Simulation summary

formula  system  theory  remark  core-level Hf 4f7/2 binding energy (from the vacuum level of the adsorbate-free surface, calibrated to one measured line) [eV]
hydroxylated m-HfO2(-111) slab with 2.3 singly coordinated and 2.3 bridge-bonded OH groups per nm² of surface  surface Hf atom (bonded to 6 O, and to C of the adsorbate; 1.6 Å below the adsorbate-free surface's top heavy atom) beside intact adsorbed AlEt3, coverage 0.76 per nm²  r²SCAN ΔSCF on r²SCAN+rVV10 geometries  its lab check passed, but had no case like this; its calibration, in a metal, may not carry over; a bond of the surface opens; less sure for a transition metal in a compound  21.35